Calculated properties

Q: What does PBEsol give for Mg_5 cluster on the clean RuO2(110) surface (minimum-energy piled-up or vertical arrangement) (remark: the program warned about an electronic state; the slab's magnetism may be an artefact)?
A: The minimum intra-cluster Mg-Mg bond length is 2.98 Å, the shortest interatomic distance to O in the surface is 2.00 Å, the total Bader charge of the cluster is 4.83 e, the net Hirshfeld spin moment of the cluster is 0.7 μ_B and the adhesion energy relative to the free cluster frozen in its supported geometry (positive = bound) is 11.57 eV.

Task: estimate the r2SCAN+rVV10 result for monolayer MoSe2 with an adsorbed Mg_2 cluster (minimum-energy piled-up or vertical arrangement).
Answer: minimum intra-cluster Mg-Mg bond length 3.11 Å, shortest interatomic distance to Se in the surface 2.78 Å, total Bader charge of the cluster 0.92 e, net Hirshfeld spin moment of the cluster 0.0 μ_B and adhesion energy relative to the free cluster frozen in its supported geometry (positive = bound) 0.82 eV

Q: What does PBEsol give for a 5-atom Mg cluster on the bare (001) surface of tetragonal, β-Mo2N-type W2N (minimum-energy piled-up or vertical arrangement) (remark: the surface is metastable, as it has a lower form)?
A: The minimum intra-cluster Mg-Mg bond length is 3.08 Å, the shortest interatomic distance to N in the surface is 2.16 Å, the total Bader charge of the cluster is 4.05 e, the net Hirshfeld spin moment of the cluster is 0.0 μ_B and the adhesion energy relative to the free cluster frozen in its supported geometry (positive = bound) is 8.69 eV.

Task: estimate the r2SCAN+rVV10 result for a cluster of 2 magnesium atoms on an octahedrally coordinated (1T) PtSe2 monolayer (minimum-energy piled-up or vertical arrangement).
Answer: minimum intra-cluster Mg-Mg bond length 3.00 Å, shortest interatomic distance to Se in the surface 2.66 Å, total Bader charge of the cluster 1.24 e, net Hirshfeld spin moment of the cluster 0.4 μ_B and adhesion energy relative to the free cluster frozen in its supported geometry (positive = bound) 1.51 eV

Task: estimate the r2SCAN+rVV10 result for a 3-atom Mg cluster on Cu(100) (lowest heaped or upright form) (remark: the program warned about an electronic state).
Answer: minimum intra-cluster Mg-Mg bond length 2.99 Å, shortest interatomic distance to Cu in the surface 2.63 Å, total Bader charge of the cluster 1.16 e, net Hirshfeld spin moment of the cluster 0.3 μ_B and adhesion energy relative to the free cluster frozen in its supported geometry (positive = bound) 2.70 eV

Task: estimate the r2SCAN+rVV10 result for Mg_4 cluster on the clean MgO(100) surface (minimum-energy piled-up or vertical arrangement).
Answer: minimum intra-cluster Mg-Mg bond length 2.89 Å, shortest interatomic distance to O in the surface 2.09 Å, net Hirshfeld spin moment of the cluster 0.0 μ_B and adhesion energy relative to the free cluster frozen in its supported geometry (positive = bound) 1.50 eV